Simulation summary

Al diffusion along the Σ17 (410)[001] symmetric tilt grain boundary in fcc Cu | PBEsol (remark: the same calculation in r2SCAN missed its lab check) | activation energy including any defect formation (along [001]): 0.77 eV